Calculated properties

When Sc2NiSe4 [Fd-3m] is calculated with PET-OMat-S (machine-learned potential) (remark: not the ground state), the elastic tensor component C$_{11}$ is 70.77 GPa, the elastic tensor component C$_{12}$ is 52.11 GPa and the elastic tensor component C$_{44}$ is -14.57 GPa.

We ran PBEsol on antifluorite Li2S [Fm-3m] (remark: doubtful) and found that its elastic tensor component C$_{11}$ is 86.08 GPa, its elastic tensor component C$_{12}$ is 20.69 GPa, its ν (Hill average) is 0.187 and its longitudinal wave velocity of the polycrystalline aggregate is 7.196 km s⁻¹.

We ran PBEsol on body-centered cubic Co (remark: doubtful: the cell is unstable against strain in DFT) and found that its elastic tensor component C$_{11}$ is 201.5 GPa, its elastic tensor component C$_{12}$ is 252.8 GPa and its elastic tensor component C$_{44}$ is 151.7 GPa.

When PtZnGa$_2$ [P$\bar{3}$m1] is calculated with PET-OMAD-S (machine-learned potential), the elastic tensor component C$_{11}$ is 74.35 GPa, the elastic tensor component C$_{12}$ is 78.72 GPa, the elastic tensor component C$_{13}$ is 64.90 GPa, the elastic tensor component C$_{33}$ is 214.4 GPa and the elastic tensor component C$_{44}$ is 20.07 GPa.